DFT results

With BLYP, we obtain for SrZrN2 (space group R-3m) (-0.8% biaxial strain in the (0001) plane) an energy relative to the unstrained structure of 2.099 meV/atom and a mean in-plane stress (negative in compression) of -2.775 GPa. Calculations on a two-dimensional (2D) nanosheet of Sn2SSe (+0.8% uniaxial strain in its plane, at right angles to a shortest lattice vector) with DFT-PBE yield an energy relative to the unstrained structure of 0.007 meV/atom and a uniaxial stress as force per unit width (positive for tension) of 0.153 N/m. Calculations on MnFeCo2Ni4 (space group Pmm2) (+1% uniaxial strain along [001]) with PET-OMat-S (machine-learned potential) yield an energy relative to the unstrained structure of 0.443 meV/atom and a uniaxial tensile stress (negative in compression) of 1.289 GPa. Calculations on Ta2WMo2 (space group Fmmm) (+1.5% biaxial strain in the (001) plane) with PET-OMat-S (machine-learned potential) yield an energy relative to the unstrained structure of 7.392 meV/atom and a mean in-plane stress (negative in compression) of 4.621 GPa. Calculations on Pb2HfZrO6 (space group P4mm) (+2% biaxial strain in the (100) plane) with DFT-PBEsol yield an energy relative to the unstrained structure of 8.743 meV/atom and a mean in-plane stress (negative in compression) of 4.757 GPa. With PET-OMAD-S (machine-learned potential), we obtain for ZrMoO4 (space group P2_1) (+4.5% uniaxial strain along [001], other dimensions held) an energy relative to the unstrained structure of 18.14 meV/atom and a uniaxial tensile stress (negative in compression) of 12.02 GPa. Calculations on TlInS2-II (space group R-3m) (+6.75% shear strain between [0001] and [11-20]) with DFT-PBEsol yield an energy relative to the unstrained structure of 9.032 meV/atom and a σ_shear of 1.834 GPa. Calculations on Ga3Al2As4Sb (space group R3m) (+2.4% biaxial strain in the (0001) plane, other dimensions held) with GFN1-xTB (tight binding) yield an energy relative to the unstrained structure of 11.34 meV/atom and a mean in-plane stress (negative in compression) of 2.980 GPa.